Calculated properties

DFT-r2SCAN run on La2MgHfO6 (P21/c), (111) surface finished: ionization energy = 6.05 eV
DFT-r2SCAN run on yttrium magnesium nickel oxide (Y2MgNiO6) (P2_1/c), (112) surface plane, spin-restricted finished: ionization energy = 6.33 eV
DFT-r2SCAN run on magnesium zinc telluride (Mg2ZnTe3) (Cmc2_1), (110) surface plane finished: ionization energy = 6.00 eV
DFT-r2SCAN run on RbTaO3 (Pm-3m), (100) surface finished: ionization energy = 4.17 eV
DFT-r2SCAN run on MgNb2O6 (Pbcn), (010) surface finished: ionization energy = 7.78 eV
DFT-r2SCAN run on NaCaSbO4(011) surface (P2_1/c) finished: ionization energy = 4.70 eV
DFT-r2SCAN run on strontium titanium oxide (SrTi3O7) (P2_1/m), (100) surface plane finished: ionization energy = 6.92 eV
r2SCAN+rVV10 run on α-HgI2(001) surface finished: ionization energy = 6.30 eV
DFT-r2SCAN run on KNaBa2B12Se2(001) surface (I-4m2) finished: ionization energy = 0.99 eV
DFT-r2SCAN run on copper vanadium oxide (CuV2O6) (I-42d), (100) surface plane finished: ionization energy = 7.70 eV
DFT-r2SCAN run on AgIr(SO4)2(001) surface (C2/m) finished: ionization energy = 4.75 eV
r2SCAN+rVV10 run on cesium cadmium telluride (Cs2Cd6Te7) (P4_2nm), (100) surface plane finished: ionization energy = 4.67 eV
DFT-r2SCAN run on KInP2 (P212121), (001) surface finished: ionization energy = 2.29 eV
DFT-r2SCAN run on Ca2MgN2 (Cmc21), (130) surface finished: ionization energy = 2.96 eV
DFT-r2SCAN run on CsTaN2 (I-42d), (100) surface finished: ionization energy = 2.83 eV
DFT-r2SCAN run on indium aluminum iodide (InAlI3) (P2_1/c), (110) surface plane finished: ionization energy = 5.75 eV
r2SCAN+rVV10 run on RaAg2GeS4 (P3121), (10-10) surface finished: ionization energy = 4.51 eV
DFT-r2SCAN run on copper thorium sulfide (Cu2Th3S7) (P6_3), (10-10) surface plane finished: ionization energy = 5.08 eV
r2SCAN+rVV10 run on cesium thallium lead bromide (Cs6TlPb5Br18) (P-1), (210) surface plane finished: ionization energy = 5.39 eV
r2SCAN+U run on Be2NiAl2GeO8(100) surface (Pmc2_1) finished: ionization energy = 6.55 eV
DFT-r2SCAN run on beryllium titanium nitride (Be2TiN2) (P6_3/mmc), (0001) surface plane finished: ionization energy = 2.99 eV
r2SCAN+rVV10 run on KB3C2N2 (P-6), (0001) surface finished: ionization energy = 2.49 eV
r2SCAN+rVV10 run on ordered In0.5Al0.5Sb(120) surface (Pna2_1) finished: ionization energy = 4.94 eV
DFT-r2SCAN run on NiAs-type MgSe(11-24) surface (P6_3/mmc) finished: ionization energy = 5.47 eV
DFT-r2SCAN run on Cd2SiO4 (Pnma), (010) surface finished: ionization energy = 6.07 eV
r2SCAN+rVV10 run on Te4O9(0001) surface (R-3) finished: ionization energy = 6.93 eV
r2SCAN+rVV10 run on SrB2O4(001) surface (Pbcn) finished: ionization energy = 6.14 eV
DFT-r2SCAN run on CdAl4As4S (R3m), (11-20) surface finished: ionization energy = 5.68 eV
DFT-r2SCAN run on magnesium titanium oxide (Mg2Ti3O8) (P4_332), (110) surface plane finished: ionization energy = 8.31 eV
r2SCAN+rVV10 run on ordered Rb0.5Li0.5Sn(0001) surface (R-3m) finished: ionization energy = 1.81 eV
r2SCAN+rVV10 run on sodium magnesium gallium telluride (NaMg2GaTe4) (Pc), (010) surface plane finished: ionization energy = 5.37 eV
r2SCAN+rVV10 run on SiTeS (P21/c), (100) surface finished: ionization energy = 5.83 eV